Calculated properties

[GGA-PBEsol] O diffusion along the Σ9 (114)[1-10] symmetric tilt grain boundary in fcc Rh (remark: the same calculation in r2SCAN missed its lab check): excess energy of O on a substitutional site over the most favorable O configuration there = 0.87 eV, relative energy of interstitial O, referenced to the most stable O state there = 0.00 eV
[RPBE] O diffusion along the Σ13 (510)[001] symmetric tilt grain boundary in bcc Mo (remark: the same calculation in r2SCAN missed its lab check): excess energy of O on a substitutional site over the most favorable O configuration there = 0.98 eV, relative energy of interstitial O, referenced to the most stable O state there = 0.00 eV